First-principles data

When B on Si's site with added H near the interface of SiO2 on the polar faces of 4H-SiC (3.7 Å into the 4H-SiC from interface 1, the Si face, (0001), of 4H-SiC against SiO2) is calculated with r²SCAN (remark: one site in one model; one charge is only metastable; the same calculation in HSE06 missed its lab check), the thermodynamic transition level ε(0/-1) relative to the 4H-SiC valence band maximum is 2.99 eV.
We ran TASK on a C vacancy near the interface of Al2O3 on 4H-SiC(0001) (5.9 Å into the 4H-SiC from interface 2, the C face, (000-1), of 4H-SiC against Al2O3, at a site bonded to 4 Si) (remark: one site in one model; the same calculation in HSE06 missed its lab check) and found that its thermodynamic transition level ε(+2/+1) relative to the 4H-SiC valence band maximum is 1.31 eV, its thermodynamic transition level ε(+1/0) relative to the 4H-SiC valence band maximum is 1.40 eV and its thermodynamic transition level ε(0/-2) relative to the 4H-SiC valence band maximum is 2.49 eV.